Formula & Symmetry & Theory & Remark & Alloy formation enthalpy from the P2/m parent compounds Rb₄AuBr₂Cl and K₄AuBr₂Cl [meV/atom] \\
\hline
KRb₃AuBr₂Cl & Pm & rVV10 & doubtful: it includes the strain energy of another functional's geometry & 4.301 \\